DFT results

PBEsol on HSE06 geometries run on α-quartz GeO2, titanium on the germanium site, charge +1, spin 1/2, about C1 symmetry, nucleus: O with 1 Ge at 1.85 Å and 1 Ti at 1.99 Å, with the most spin (remark: a lower, rearranged state exists) finished: isotropic ¹⁷O hyperfine coupling a = -17.4 MHz, axial ¹⁷O hyperfine coupling b (A∥ = a + 2b) = -75.6 MHz, quadrupole coupling eQVzz/h of ¹⁷O = -5.93 MHz, net spin on the atom (in its Voronoi cell) = 0.525 electrons
HSE06 run on baddeleyite-type HfO2, titanium–silicon complex (Ti_Hf–Si_Hf), charge +1, spin 1/2, about C1 symmetry, nucleus: O with 3 Hf at 2.04 to 2.14 Å, 4.8 Å from the atom with the most spin (remark: a lower, rearranged state exists) finished: isotropic ¹⁷O hyperfine coupling a = -4.93 MHz, axial ¹⁷O hyperfine coupling b (A∥ = a + 2b) = -4.43 MHz, quadrupole coupling eQVzz/h of ¹⁷O = 0.66 MHz, field-gradient asymmetry η = 0.80, net spin on the atom (in its Voronoi cell) = 0.025 electrons, net s spin on the atom (in its PAW sphere) = 0.001 electrons
HSE06 run on α-Al2O3 in #167, ruthenium at an interstitial site, charge +1, spin 1/2, about Ci symmetry, nucleus: O with 4 Al at 1.86 to 2.06 Å and 1 Ru at 2.23 Å, 2.23 Å from the atom with the most spin, mean of 2 alike finished: isotropic ¹⁷O hyperfine coupling a = -101 MHz, axial ¹⁷O hyperfine coupling b (A∥ = a + 2b) = -16.6 MHz, net spin on the atom (in its Voronoi cell) = 0.103 electrons, net s spin on the atom (in its PAW sphere) = 0.011 electrons, net p spin on the atom (in its PAW sphere) = 0.076 electrons
r2SCAN on HSE06 geometries run on m-ZrO2, niobium–hafnium complex (Nb_Zr–Hf_Zr), charge -1, spin 1, about C1 symmetry, nucleus: O with 2 Zr at 2.01 to 2.09 Å and 1 Nb at 2.14 Å, 2.14 Å from the atom with the most spin (remark: in a test radical the isotropic part was over 25% off the all-electron value) finished: isotropic ¹⁷O hyperfine coupling a = -0.42 MHz, axial ¹⁷O hyperfine coupling b (A∥ = a + 2b) = -1.18 MHz
DD-PBE0 on HSE06 geometries run on InGaZnO4 in P2/m, W on In's site, Ga and Zn ordered in rows, charge +1, spin 1, on the In site with 6 O at a mean 2.19 Å, about C2h symmetry, nucleus: O with 1 W at 2.02 Å, 1 Zn at 2.04 Å and 2 In at 2.19 to 2.25 Å, 2.02 Å from the atom with the most spin, mean of 4 alike (remark: sensitive to the k-mesh) finished: isotropic ¹⁷O hyperfine coupling a = -0.85 MHz, axial ¹⁷O hyperfine coupling b (A∥ = a + 2b) = -2.71 MHz, quadrupole coupling eQVzz/h of ¹⁷O = 0.66 MHz, net spin on the atom (in its Voronoi cell) = 0.049 electrons
PBEsol on HSE06 geometries run on bixbyite In2O3 in Ia-3, Al on In's site next to Al on In's site, charge +1, spin 1/2, on the In site with 6 O at a mean 2.18 Å and the In site with 6 O at a mean 2.19 Å, about C1 symmetry, nucleus: O with 1 Al at 2.13 Å, 3 In at 2.17 to 2.22 Å and 1 O at 2.34 Å, 2.34 Å from the atom with the most spin finished: isotropic ¹⁷O hyperfine coupling a = -27.2 MHz, axial ¹⁷O hyperfine coupling b (A∥ = a + 2b) = -37.8 MHz, quadrupole coupling eQVzz/h of ¹⁷O = -3.85 MHz, net spin on the atom (in its Voronoi cell) = 0.243 electrons
HSE06 run on zircon-type HfSiO4, titanium–fluorine complex (Ti_Hf–F_O), charge -1, spin 1, about Cs symmetry, nucleus: O with 1 Si at 1.60 Å, 1 Ti at 2.11 Å and 1 Hf at 2.13 Å, 2.11 Å from the atom with the most spin finished: isotropic ¹⁷O hyperfine coupling a = 5.31 MHz, axial ¹⁷O hyperfine coupling b (A∥ = a + 2b) = -0.18 MHz, quadrupole coupling eQVzz/h of ¹⁷O = -2.62 MHz, field-gradient asymmetry η = 0.69, net spin on the atom (in its Voronoi cell) = 0.041 electrons, net s spin on the atom (in its PAW sphere) = -0.001 electrons
DD-PBE0 on HSE06 geometries run on HfZrO4 in Pc, La on Hf's site next to interstitial H, polar orthorhombic phase, Hf and Zr in alternate (001) planes, charge +1, spin 1/2, about C1 symmetry, nucleus: O with 1 O at 2.07 Å, 1 Hf at 2.09 Å, 1 Zr at 2.11 Å and 1 La at 2.31 Å, with the most spin (remark: a lower, rearranged state exists) finished: isotropic ¹⁷O hyperfine coupling a = -55.4 MHz, axial ¹⁷O hyperfine coupling b (A∥ = a + 2b) = -83.9 MHz, quadrupole coupling eQVzz/h of ¹⁷O = -8.60 MHz, net spin on the atom (in its Voronoi cell) = 0.509 electrons